Task: estimate the DFT (r2SCAN) result for TiV₃C₂AsP (Cm).
Answer: mean atomic volume 11.7 Å³/atom

Q: What does HSE12s give for TiW₂(001) surface (I4/mmm) (9.5 Å film)?
A: The work function φ is 4.00 eV.

Task: estimate the DFT-PBEsol result for PtAu₄Ag₄(001) surface (I4/mmm) (8.2 Å film).
Answer: work function φ 4.87 eV

Task: estimate the SevenNet-l3i5 (machine-learned potential) result for a neutral Kr interstitial defect in SrRuIrO₆ (P312) (27-atom cell, from the pure elements).
Answer: ΔEf 5.24 eV